Computed values

Crystal  Symmetry  System  Theory  Remark  Result
orthorhombic CaAg4P2  #65  neutral V_P center, 35-atom cell, chemical potentials of the pure elements  DFT-HSE06  doubtful: it includes the strain energy of another functional's geometry  defect formation energy 0.2 eV
orthorhombic HfNb2B4  #71  neutral O_i center, supercell of 35 atoms  DFT-r2SCAN  -  largest shift of a host atom 0.133 Å
monoclinic Cu2ZnSiS3Se(010) slab  #8  thickness t = 14.8 Å  DFT-PBEsol  -  ionization energy 5.5 eV
Ti2GaGe3  -  thin film exposing the (010) face, around 11 Å in thickness, indices relative to the ordered structure's axes, outermost Ti exchanged for Nb  DFT-PBEsol  -  density of states within about 0.2 eV of the Fermi level 0.537 states/eV per atom